First-principles data

Ag3Li2Cd (#164) / PBEsol / in-plane ρ_0 × λ (⊥ c): 10.49 10⁻¹⁶ Ω m² / c-axis resistivity–mean free path product: 10.32 10⁻¹⁶ Ω m²
Al3In (#139) / PBEsol / in-plane ρ_0 × λ (⊥ c): 5.348 10⁻¹⁶ Ω m² / c-axis resistivity–mean free path product: 5.085 10⁻¹⁶ Ω m² / mixing energy relative to In and Al in the I4/mmm structure: 136.6 meV/atom
Al (#139) / PBEsol / in-plane ρ_0 × λ (⊥ c): 5.099 10⁻¹⁶ Ω m² / c-axis resistivity–mean free path product: 5.028 10⁻¹⁶ Ω m²
LaSnPb2 (P4/mmm) / PBE / in-plane ρ_0 × λ (⊥ c): 10.88 10⁻¹⁶ Ω m² / c-axis resistivity–mean free path product: 10.79 10⁻¹⁶ Ω m² / excess enthalpy over a mechanical mixture of Pm-3m LaSn3 and Pm-3m LaPb3: 6.601 meV/atom / G_Hill: 21.59 GPa / VRH-averaged elastic modulus E: 56.54 GPa / ν (Hill average): 0.309